amorphous InGaZnO4, In atom (bonded to 5 O; to 6 O without the defect; 2.40 Å from the defect) at an O vacancy (charge 0; the missing O was bonded to 2 In and 2 Zn; nearest metals In at 1.7 Å, Zn at 1.8 Å, In at 2.4 Å, Ga at 3.0 Å and Zn at 3.5 Å)
functional: r2SCAN
remark: not checked against measurements; a learned potential made the glass; includes a lasting rearrangement of the glass; with the core hole its sign may differ
initial-state In 1s binding-energy shift (relative to its element's mean in the defect-free film): -0.15 eV
initial-state In 1s binding-energy shift (relative to the same atom without the defect): 0.12 eV